Simulation summary

C17H12FNO in P-1 by r2SCAN+rVV10 → average partial charge on carbon by Bader partitioning 0.12 e, average partial charge on hydrogen by Bader partitioning 0.11 e, average partial charge on oxygen by Bader partitioning -1.25 e, average partial charge on nitrogen by Bader partitioning -1.34 e, average partial charge on fluorine by Bader partitioning -0.70 e